DFT results

RuY3Ba (001) [Pmma] (film thickness 13.3 Å) was studied in HSE06, where its density of states within about 0.2 eV of the Fermi level equals 0.873 states/eV per atom.
L12 Pt3Zr [Pm-3m] was studied in vdW-DF-cx, where its density of states within about 0.2 eV of the Fermi level equals 0.181 states/eV per atom and its mean Fermi velocity equals 3.652 10⁵ m/s.
Ga6ZnCa2 (110) [C2/m] (film thickness 20.1 Å) was studied in HISS, where its density of states within about 0.2 eV of the Fermi level equals 0.271 states/eV per atom.
Within vdW-DF3-opt2, Ag4BaSb2 (100) [P42/mnm] (film thickness 4.2 Å) is found to have a density of states within about 0.2 eV of the Fermi level of 0.304 states/eV per atom.
PtRh2 (0001) [P-3m1] (film thickness 13.2 Å) was studied in HSE06, where its density of states within about 0.2 eV of the Fermi level equals 1.045 states/eV per atom.
ZnAgYLa (110) [F-43m] (film thickness 10.3 Å) was studied in HSEsol, where its density of states within about 0.2 eV of the Fermi level equals 0.659 states/eV per atom.
Within PBEsol, the (11-20) surface of ScPo [P63/mmc] (8.0 Å film) is found to have a density of states within about 0.2 eV of the Fermi level of 0.928 states/eV per atom.
Mg3Ca (10-11) [P63/mmc] (film thickness 11.8 Å) was studied in LDA, where its density of states within about 0.2 eV of the Fermi level equals 0.681 states/eV per atom.
Ta4FeCo [I422] was studied in HSE06, where its density of states within about 0.2 eV of the Fermi level equals 0.641 states/eV per atom.
Fe2GdB2 (101) [I4/mmm] (film thickness 13.4 Å) was studied in HSE06, where its density of states within about 0.2 eV of the Fermi level equals 0.279 states/eV per atom, its spin polarisation near the Fermi level equals 26.09 % and its largest spin moment on one atom equals 7.051 μB.
Within r²SCAN, Mo2VNbB4 [Amm2] is found to have a density of states within about 0.2 eV of the Fermi level of 0.424 states/eV per atom.
Within HSE06, the (100) surface of CaRh2GeP [I4mm] (6.0 Å film) (remark: doubtful) is found to have a density of states within about 0.2 eV of the Fermi level of 0.313 states/eV per atom.
Within HSE06, Ga3NiRh2Hf3 (10-10) [P-62m] (film thickness 6.1 Å) (remark: doubtful) is found to have a density of states within about 0.2 eV of the Fermi level of 0.635 states/eV per atom.
Within rVV10, a (10-10)-cut slab of BiCa (thickness ≈ 13 Å) (remark: doubtful) is found to have a density of states within about 0.2 eV of the Fermi level of 0.310 states/eV per atom.
CuRuO4 (001) [P21/c] (film thickness 10.3 Å) was studied in PBEsol, where its density of states within about 0.2 eV of the Fermi level equals 0.595 states/eV per atom.
Within TASK, MnWTa2 (110) [P4/mmm] (film thickness 6.6 Å) is found to have a density of states within about 0.2 eV of the Fermi level of 0.694 states/eV per atom, a spin polarisation near the Fermi level of -33.11 % and a largest spin moment on one atom of 3.412 μB.
Ag3Pd (100) [Pmmn] (film thickness 9.3 Å) was studied in r²SCAN, where its density of states within about 0.2 eV of the Fermi level equals 0.300 states/eV per atom.
Within HISS+SOC, SnAuYCa [F-43m] is found to have a density of states within about 0.2 eV of the Fermi level of 0.280 states/eV per atom and a mean Fermi velocity of 5.296 10⁵ m/s.
A (10-10)-cut slab of InAuZr (thickness ≈ 12 Å, indices referred to the ordered cell, Ag substituted for the outermost Au) was studied in rMS-RPBEl, where its density of states within about 0.2 eV of the Fermi level equals 0.770 states/eV per atom.
The (11-20) surface of AuPd2InSn2 [P-3m1] (9.1 Å film) was studied in r2SCAN+SOC, where its density of states within about 0.2 eV of the Fermi level equals 0.407 states/eV per atom.
Ca3Sr2Ba4 [C2/m] was studied in LDA, where its density of states within about 0.2 eV of the Fermi level equals 1.508 states/eV per atom.
Within r²SCAN, SnSc2N [R-3m] is found to have a density of states within about 0.2 eV of the Fermi level of 0.274 states/eV per atom and a mean Fermi velocity of 5.699 10⁵ m/s.
Within r²SCAN, CoZrSi (100) [P4/nmm] (film thickness 9.3 Å) is found to have a density of states within about 0.2 eV of the Fermi level of 0.667 states/eV per atom.
Within BEEF-vdW, the (10-11) surface of Mg2YAs2 [P-3m1] (13.1 Å film) is found to have a density of states within about 0.2 eV of the Fermi level of 0.394 states/eV per atom.